TaVSe5 (Pm) by DFT (LDA) => density 6.074 g/cm³, mean distance to the nearest neighbour 2.383 Å, lattice constant a 6.259 Å, lattice constant b 3.701 Å, lattice constant c 7.494 Å, β of the conventional cell 99.22 °